formula  method  work of separation per unit area [J/m²]  minimum distance across the interface d<sub>min</sub> [Å]  V<sub>CPD</sub> [eV]
monoclinic Ir<sub>4</sub>Si<sub>5</sub>(001) on top of orthorhombic zirconium disilicide (010)  r²SCAN+rVV10  3.35  2.40  0.709